Calculated properties

* dissociation of adsorbed AlF into adsorbed Al and F on Rh(211): harmonic transition-state theory on RPBE//rev-vdW-DF2 log10 kf(200 °C) in s⁻¹ -6.4, log10 kf(300 °C) in s⁻¹ -3.1, log10 kf(400 °C) in s⁻¹ -0.7, log10 of the reverse rate constant in s⁻¹ at 300 °C, per site at unit coverages 9.2, log10 γ at 300 °C, γ = reaction probability per gas-surface collision 0.0